Simulation summary

SrPd2Ga2 in P4/nmm was studied in r2SCAN with the coupling to phonons, where its Sommerfeld coefficient γ in r2SCAN, with any correction for spin-orbit coupling equals 9.62 mJ/(mol K²).